At the scalar-relativistic r²SCAN level, an isolated pair of neutral K and Cd atoms (lowest electronic state found, spin-unrestricted) shows a number of excess majority-spin electrons at a distance of 2.2 Å of 1, a number of excess majority-spin electrons at a distance of 2.4 Å of 1, a number of excess majority-spin electrons at a distance of 2.6 Å of 1, a number of excess majority-spin electrons at a distance of 2.8 Å of 1, a number of excess majority-spin electrons at a distance of 3 Å of 1 and a number of excess majority-spin electrons at a distance of 3.25 Å of 1.
According to scalar-relativistic r²SCAN, an isolated Mn⁰–Sn⁰ atom pair (lowest-lying state found, unrestricted orbitals) has a number of excess majority-spin electrons at a distance of 0.3 Å of 1, a number of excess majority-spin electrons at a distance of 0.35 Å of 1, a number of excess majority-spin electrons at a distance of 0.4 Å of 1, a number of excess majority-spin electrons at a distance of 0.5 Å of 1, a number of excess majority-spin electrons at a distance of 0.6 Å of 1 and a number of excess majority-spin electrons at a distance of 0.7 Å of 1.
According to scalar-relativistic r²SCAN, an isolated Zr⁰–Os⁰ atom pair (lowest-lying state found, unrestricted orbitals) has a number of excess majority-spin electrons at a distance of 0.9 Å of 0.00, a number of excess majority-spin electrons at a distance of 1 Å of 0.00, a number of excess majority-spin electrons at a distance of 1.1 Å of 0.00, a number of excess majority-spin electrons at a distance of 1.2 Å of 0.00, a number of excess majority-spin electrons at a distance of 1.3 Å of 0.00 and a number of excess majority-spin electrons at a distance of 1.4 Å of 0.00.
According to scalar-relativistic Hartree-Fock, an isolated pair of neutral Ne and Si atoms (lowest electronic state found, spin-unrestricted) (remark: unlike r2SCAN's) has a number of excess majority-spin electrons at a distance of 0.1 Å of 2 and a number of excess majority-spin electrons at a distance of 0.125 Å of 2.
At the scalar-relativistic MP2 level, an isolated Sn⁰–Pt⁰ atom pair (lowest-lying state found, unrestricted orbitals) (remark: unlike r2SCAN's) shows a number of excess majority-spin electrons at a distance of 1.4 Å of 0.00.
According to scalar-relativistic CCSD(T), an isolated Pd⁰–Pt⁰ atom pair (lowest-lying state found, unrestricted orbitals) (remark: unlike r2SCAN's) has a number of excess majority-spin electrons at a distance of 1.6 Å of 0.00.
According to scalar-relativistic r²SCAN, an isolated pair of neutral Si and Re atoms (lowest electronic state found, spin-unrestricted) has a number of excess majority-spin electrons at a distance of 0.25 Å of 1, a number of excess majority-spin electrons at a distance of 0.3 Å of 1, a number of excess majority-spin electrons at a distance of 0.35 Å of 1, a number of excess majority-spin electrons at a distance of 0.4 Å of 1, a number of excess majority-spin electrons at a distance of 0.45 Å of 1 and a number of excess majority-spin electrons at a distance of 0.5 Å of 1.
According to scalar-relativistic r²SCAN, an isolated Ne⁰–Y⁰ atom pair (lowest-lying state found, unrestricted orbitals) has a number of excess majority-spin electrons at a distance of 0.5 Å of 1, a number of excess majority-spin electrons at a distance of 0.6 Å of 1, a number of excess majority-spin electrons at a distance of 0.7 Å of 3, a number of excess majority-spin electrons at a distance of 0.8 Å of 3, a number of excess majority-spin electrons at a distance of 0.9 Å of 3 and a number of excess majority-spin electrons at a distance of 1 Å of 1.
At the scalar-relativistic Hartree-Fock level, an isolated Sc⁰–Lu⁰ atom pair (lowest-lying state found, unrestricted orbitals) (remark: unlike r2SCAN's) shows a number of excess majority-spin electrons at a distance of 0.35 Å of 4, a number of excess majority-spin electrons at a distance of 0.9 Å of 4, a number of excess majority-spin electrons at a distance of 1 Å of 2, a number of excess majority-spin electrons at a distance of 2.2 Å of 2 and a number of excess majority-spin electrons at a distance of 2.4 Å of 2.
According to scalar-relativistic r²SCAN, an isolated Cu⁰–Sn⁰ atom pair (lowest-lying state found, unrestricted orbitals) has a number of excess majority-spin electrons at a distance of 1.3 Å of 3, a number of excess majority-spin electrons at a distance of 1.4 Å of 3, a number of excess majority-spin electrons at a distance of 1.5 Å of 3, a number of excess majority-spin electrons at a distance of 1.6 Å of 1, a number of excess majority-spin electrons at a distance of 1.8 Å of 1 and a number of excess majority-spin electrons at a distance of 2 Å of 1.
At the scalar-relativistic Hartree-Fock level, an isolated Zr⁰–Lu⁰ atom pair (lowest-lying state found, unrestricted orbitals) (remark: unlike r2SCAN's) shows a number of excess majority-spin electrons at a distance of 1 Å of 3, a number of excess majority-spin electrons at a distance of 1.4 Å of 5, a number of excess majority-spin electrons at a distance of 1.5 Å of 5, a number of excess majority-spin electrons at a distance of 1.6 Å of 5, a number of excess majority-spin electrons at a distance of 1.8 Å of 5 and a number of excess majority-spin electrons at a distance of 2 Å of 5.
At the scalar-relativistic r²SCAN level, an isolated pair of neutral In and Pt atoms (lowest electronic state found, spin-unrestricted) shows a number of excess majority-spin electrons at a distance of 0.4 Å of 1, a number of excess majority-spin electrons at a distance of 0.6 Å of 1, a number of excess majority-spin electrons at a distance of 0.7 Å of 1, a number of excess majority-spin electrons at a distance of 0.8 Å of 1, a number of excess majority-spin electrons at a distance of 0.9 Å of 1 and a number of excess majority-spin electrons at a distance of 1 Å of 1.
At the scalar-relativistic MP2 level, an isolated Al⁰–Cl⁰ atom pair (lowest-lying state found, unrestricted orbitals) (remark: unlike r2SCAN's) shows a number of excess majority-spin electrons at a distance of 0.6 Å of 0.00.
At the scalar-relativistic PBE0 level, an isolated Ru⁰–Xe⁰ atom pair (lowest-lying state found, unrestricted orbitals) (remark: unlike r2SCAN's) shows a number of excess majority-spin electrons at a distance of 0.5 Å of 2.
According to scalar-relativistic r²SCAN, an isolated P⁰–Rh⁰ atom pair (lowest-lying state found, unrestricted orbitals) has a number of excess majority-spin electrons at a distance of 0.2 Å of 0.00, a number of excess majority-spin electrons at a distance of 0.25 Å of 0.00, a number of excess majority-spin electrons at a distance of 0.3 Å of 0.00, a number of excess majority-spin electrons at a distance of 0.35 Å of 2, a number of excess majority-spin electrons at a distance of 0.4 Å of 2 and a number of excess majority-spin electrons at a distance of 0.45 Å of 2.
At the scalar-relativistic Hartree-Fock level, an isolated Zr⁰–Pb⁰ atom pair (lowest-lying state found, unrestricted orbitals) (remark: unlike r2SCAN's) shows a number of excess majority-spin electrons at a distance of 0.35 Å of 2, a number of excess majority-spin electrons at a distance of 2 Å of 4 and a number of excess majority-spin electrons at a distance of 2.2 Å of 4.